Computed values

crystal & symmetry & method & result \\
\hline
Cd$_5$SSe$_3$Te & R3m & SevenNet-l3i5 (machine-learned potential) & E$_{form}$ -0.44 eV per atom \\
AsSeCl & P2$_1$/m & SevenNet-0+D3(BJ) (machine-learned potential) & mean atomic volume 24.0 Å^3/atom \\